| compound | symmetry | case | theory | remark | result |
|---|---|---|---|---|---|
| Mo(110)/bcc-Ta(110) (coincidence interface, interfacial solute: Zn) | - | solute on the most compressed Mo position, 1 solute per 0.63 nm² of interface area, 9:8 surface unit-cell matching, 19.5° relative rotation, Ta strains 1.1% and 1.1% | r2SCAN meta-GGA | not checked against measurements; an idealized interface, with no sites tried inside the Ta; an atom of the conductor has entered the other material | segregation energy relative to a substitutional site in bulk Mo (negative = favorable segregation) 0.16 eV |
| a-Al₂O₃ on a-InGaZn₄O₇ | - | In on Al's site (charge 0; 2.1 Å into the amorphous Al2O3 from the interface; nearest its centre are In at 0.0 Å, O at 2.0 Å and O at 2.0 Å) in a stack | PBEsol on HSE06 geometries | atoms' shifts narrowly missed their lab check; one small model of the interface | initial-state O 1s core-electron binding energy shift (ΔCEBE) induced by the defect on one atom lying 2.0 Å from its centre, the 3rd of 3 classes at that radius from highest to lowest value -0.06 eV; defect-induced ΔE_B(O 1s) (initial state, one atom 2.0 Å from the defect center, 2nd highest of 3 distinct values there) 0.04 eV; initial-state contribution to the defect-induced O 1s binding-energy shift ΔE_B of an individual atom 2.0 Å from the defect center (algebraically largest of 3 distinct shifts at that distance) 0.21 eV; initial-state shift in the 1s binding energy of one oxygen atom caused by the defect centered 2.1 Å away 0.03 eV; initial-state shift in the 1s binding energy of one oxygen atom caused by the defect centered 2.3 Å away 0.50 eV; initial-state shift in the 2p binding energy of one aluminum atom caused by the defect centered 2.9 Å away 0.10 eV |
| transition state of the gas-phase ligand exchange Rh(acac)(cod) + SiH2I2 → Rh(cod)I + SiH2IOC(CH3)(CHC(CH3)(O)) | - | singlet path; acac: acetylacetonate, cod: 1,5-cyclooctadiene | ωB97X-D3(BJ) | - | breaking Rh–O bond length 2.12 Å; Mayer bond order (MBO) of the Rh–O bond being broken 0.42; breaking Si–I bond length 2.59 Å; Mayer bond order (MBO) of the Si–I bond being broken 0.88; length of the developing rhodium–iodine bond 2.91 Å; Mayer bond order of the forming Rh-I bond 0.35 |
| cubic Ta | Im3̄m | Ga_Ta at the 1/2⟨111⟩ screw dislocation, 1/2⟨111⟩ dislocation, line along ⟨111⟩, one defect every 8.5 Å along the dislocation | DFT (PBEsol) | the same calculation in r2SCAN missed its lab check | binding energy to the dislocation (positive = attractive) 0.32 eV |
| MoO2Cl2 adsorbed on a free monolayer of MoSe2 | - | coverage 0.66 per nm², intact | r²SCAN+rVV10 | not checked against measurements | E_ads (negative for stable adsorption) -0.43 eV |
| solution-phase reaction [Ge(OH)₅]⁻ + C₃H₆O₃ ⇌ [Ge(C₃H₄O₃)(OH)₃]⁻ + 2 H₂O in water | - | ligand, in any protonation state: L-lactate | PBE0-D3(BJ)/SMD//B3LYP-D4 with no outer waters | not checked against measurements, and ωB97M-V/SMD's mean absolute error on binding constants is 9.3 log units | logarithm of the equilibrium constant (log_10 K) at 25 °C 11.8 |
| NiAl(110) surface carrying 4.3 Br atoms per nm² on its terrace | - | etch step *NiBr + *Br → NiBr2(g) (the Ni is an adatom, and takes Br from the terrace), simulation cell with a 0.92 nm² cross-section parallel to the surface | RPBE//r²SCAN+rVV10 | not checked against measurements; the open-shell product is less sure | overall energy barrier, desorption included (largest energy rise from any state to any later state) 1.67 eV |
| intermediate of the gas-phase oxidative addition Ru(cod)(CO)2 + HCl → RuH(cod)Cl(CO)2 | - | singlet, with both the old and the new bonds; cod: 1,5-cyclooctadiene | ωB97X-D3(BJ) | - | relative entropy at 298 K and 1 bar (vs. separated reactants) -141.9 J/(mol K); Hirshfeld partial charge summed over the first reactant's atoms 0.03 e |
| amorphous In-Ga oxide (In:Ga = 3:1) | - | In atom (bonded to 5 O; 3.43 Å from the defect) at two interstitial H from a split H2 (charge 0; as one H on metal and a hydroxyl; the metals nearest to either H are In at 1.9 Å, In at 2.4 Å, Ga at 2.4 Å, In at 2.5 Å and In at 2.9 Å) | LAK on r²SCAN geometries | such values missed their lab check, which had only other elements; a learned potential made the glass; the sign means little, as η is near 1 | ¹¹⁵In nuclear quadrupole coupling constant (C_Q) 126 MHz |
| the gas-phase oxidative addition RuCl2(CO)2 + CH3OH → RuH(CH3O)Cl2(CO)2 | - | - | PW6B95-D3(BJ)//ωB97X-D3(BJ) | the same calculation in ωB97M-V missed its lab check on transition metals' reaction enthalpies | enthalpy change from reactants to products at 298 K 97.9 kJ/mol |
| polar Pca2₁ phase of ZrO₂ with 12.5 cat.% La and 6.25 cat.% Mo | - | zero stress, single Zr₂₆La₄Mo₂O₆₄ SQS, homogeneous polarization switching via the tetragonal phase | r²SCAN+rVV10 | not checked against measurements; the tetragonal structure is distorted | ΔE(reversed − initial), same dopant site occupancy -9.3 meV per formula unit; spontaneous polarisation along c, taken as half the switched charge 39.1 μC/cm2 |
| wurtzite AlN | P63mc | Ga on Al's site next to O on N's site, charge 0, spin 1/2, about Cs symmetry, nucleus: Al with 4 N at 1.89 to 1.90 Å, 5.34 Å from the atom with the most spin, mean of 2 alike | r²SCAN on HSE06 geometries | this charge is never the stable one; the isotropic part lacks core polarization | a_iso(²⁷Al) 7.55 MHz; axial part b of the aluminum-27 hyperfine interaction (A∥ = A_iso + 2b) 0.40 MHz |